Al-substituted CdTe (F-43m, 6.25% Al occupancy on the Cd site, 9.0×10²⁰ cm⁻³), without spin-orbit coupling, r2SCAN+rVV10 cell size and shape kept as before doping, periodically spaced neutral dopants by HSE06 on r2SCAN geometries (remark: this method missed its lab check; the sampled k-points may miss some valleys) -> absorption-edge blueshift for the pristine host with as many added electrons and a uniform compensating background 1.288 eV, conductivity effective mass of the undoped host with an equal electron concentration in jellium 0.354 m₀, unscreened plasma energy E_p of the undoped host with an equal conduction-electron density on a uniform positive background 1.88 eV